First-principles data

When an O atom (bonded to 1 In, 1 Ga and 1 Zn; 3.21 Å from the defect) at an O vacancy holding one H (charge -1; as H on metal; the missing O was bonded to 3 In and 1 Ga; nearest metals Ga at 1.5 Å, Zn at 1.9 Å, Ga at 2.2 Å, Zn at 3.2 Å and Ga at 3.3 Å) in amorphous InGaZnO4 is calculated with HSE06 on r²SCAN geometries (remark: such values missed their lab check; a learned potential made the glass; metals trap two of the electrons, and in HSE06 such forms are almost never as stable as charge +1; the sign means little, as η is near 1), the ¹⁷O QCC (C_Q) is -5.63 MHz.
When an O atom (bonded to 1 In, 1 Ga and 1 Zn; 2.62 Å from the defect) at an O vacancy holding two H (charge 0; as two H on metals; the missing O was bonded to 2 Ga and 1 Zn; nearest metals Ga at 1.9 Å, Zn at 1.9 Å, Ga at 2.2 Å, Ga at 2.8 Å and In at 3.6 Å) in amorphous phase of In-Ga-Zn-O with 2:1:1 cation stoichiometry is calculated with r²SCAN (remark: such values missed their lab check; a learned potential made the glass; includes a lasting rearrangement of the glass), the ¹⁷O QCC (C_Q) is 5.11 MHz and the EFG tensor asymmetry is 0.67.
We ran LAK on r²SCAN geometries on an O atom (bonded to 3 In and 1 Ga at 2.11 to 2.28 Å) in amorphous In-Ga oxide (In:Ga = 1:1) (defect-free, quenched sample 4) (remark: such values missed their lab check; a learned potential made the glass) and found that its ¹⁷O QCC (C_Q) is -2.35 MHz.
We ran HSE06 on r²SCAN geometries on an O atom (bonded to 3 In and 1 Zn; 3.92 Å from the defect) at an O vacancy holding one H (charge +1; as H on metal; the missing O was bonded to 4 In; nearest metals In at 2.2 Å, In at 2.2 Å, In at 2.5 Å, In at 3.1 Å and Zn at 3.4 Å) in amorphous phase of In-Ga-Zn-O with 10:1:1 cation stoichiometry (remark: such values missed their lab check; a learned potential made the glass) and found that its ¹⁷O QCC (C_Q) is -2.63 MHz.